Computed values

Crystal & Space group & Case & Functional & Remark & Result \\
\hline
cubic Ru$_{2}$ZrSn & Fm$\bar{3}$m & - & r2SCAN, with independent particles & - & film extinction coefficient at 365 nm 3.33; n (film, λ = 365 nm) 4.01 \\
tetragonal GaHf$_{2}$TaO$_{8}$ & I$\bar{4}$2m & - & HSE06 hybrid DFT & - & computed smallest valence-to-conduction band separation at the same k-point 5.37 eV \\
orthorhombic B$_{3}$ON$_{2}$F & Pmmn & - & r2SCAN+rVV10 & - & volume 9.8 A^3/atom \\
monoclinic TaSbO$_{4}$ & P2$_{1}$/c & - & r2SCAN with the gap of HSE06, with independent particles & - & film extinction coefficient at 365 nm 0.00; n (film, λ = 365 nm) 2.33 \\
monazite-type LaVO$_{4}$ & - & - & r2SCAN meta-GGA & - & E$_{f}$ -3.28 eV per atom \\
TlCuCd2Sb2Se6 & I-42m & - & r2SCAN meta-GGA & - & total magnetic moment per atom 0.00 μB per atom \\
hexagonal NaNbO$_{2}$ & P6$_{3}$/mmc & - & HSE06 hybrid DFT & - & computed band gap 2.30 eV \\
(21$\bar{3}$1)-oriented hexagonal MoSi surface & P$\bar{6}$m2 & - & r2SCAN meta-GGA & - & surface energy 2.46 J/m2 \\
KFePtO4 & P21/m & temperature: 300 & r2SCAN+U & without scattering by spins & largest principal value of the r2SCAN+U BTE lattice thermal conductivity tensor at 300 K 14.87 W/(m·K); directionally averaged isotopically pure lattice thermal conductivity κ$_{lat}$ at 300 K from the Boltzmann transport equation with r²SCAN+U 8.59 W/(m·K); a-axis lattice thermal conductivity κ$_{lat}$ at 300 K (r2SCAN+U, phonon BTE) 8.04 W/(m·K); lattice contribution to the thermal conductivity along b at 300 K (Peierls–Boltzmann equation, r2SCAN with a Hubbard U correction) 14.87 W/(m·K); κ$_{L}$ along c at 300 K (r2SCAN+U, phonon BTE) 3.01 W/(m·K) \\
trigonal TiVC$_{2}$ & P$\bar{3}$m1 & spin-orbit: if heavy & r2SCAN with the coupling to phonons & - & electronic heat capacity coefficient calculated with r2SCAN, after any correction for spin-orbit interaction 6.36 mJ/(mol K²) \\
orthorhombic Co$_{2}$Pt & Cmcm & - & r2SCAN meta-GGA & - & volume 12.5 A^3/atom \\
DyCu4In3O8 & R-3m, No. 166 & - & r2SCAN+U & - & crystal density 6.53 g/cm³; formation energy ΔE$_{cp}$ relative to the most competing phases 34 meV per atom \\
monoclinic BaAg$_{9}$ & C2/m & - & DFT (PBEsol) & - & total magnetic moment per atom 0.00 μB per atom \\
Ca4(O2)F6 & P63/mmc & - & r2SCAN+rVV10 & - & G-modulus 41 GPa; modulus of elasticity in tension 107 GPa \\
orthorhombic Mg$_{7}$SiN$_{6}$ & Ibam & - & a fit to the RPA's screening (on r2SCAN's bands) & - & range-separation parameter μ 1.32 Å⁻¹ \\
Na3Au5S4 & R-3m & - & r2SCAN meta-GGA & - & crystal density 7.12 g/cm³; formation energy ΔE$_{cp}$ relative to the most competing phases 14 meV per atom; cohesive energy (E$_{coh}$) 3.29 eV per atom \\